LiYbAg2P2 (P-3m1, #164) / DFT (r2SCAN) / formation energy: -0.65 eV per atom